Crystal  System  Theory  Remark  Mean cation q_Bader (cation layer 1 from the surface, two-face average) [e]  Mean cation q_Bader (cation layer 2 from the surface, two-face average) [e]  Mean cation q_Bader (cation layer 3 from the surface, two-face average) [e]
free-standing (001) slab of tetragonal (P42/nmc) Hf0.5Zr0.5O2 with 6 cation layers  indexed on a 3.6 × 3.6 × 5.2 Å cell, Hf and Zr in alternate planes, at +1.5% biaxial strain, bare, held to its symmetry  r2SCAN+rVV10  not checked against measurements; keeps its phase only while its symmetry is held  2.60  2.67  2.67